First-principles data

transition-state theory on ωB97M-V//r2SCAN+rVV10 run on non-crystalline SiO2 with 4.1 surface OH groups per square nanometer, (cyclopentadienyl)indium adsorbed on a full inhibitor layer of (dimethylamino)trimethylsilane (bound by SiMe3(NMe2) + H* → SiC3H9* + C2H7N; 2.8 per nm²), less one molecule per cell,, 1.45 nm² cell, gas at 10 Pa (remark: not checked against measurements; one patch of a glass that a learned potential made; the slab has a lower form; with estimated vibrations) finished: log₁₀ of the equilibrium fractional surface coverage of the undissociated molecule at 250 °C, reactions excluded = -6.5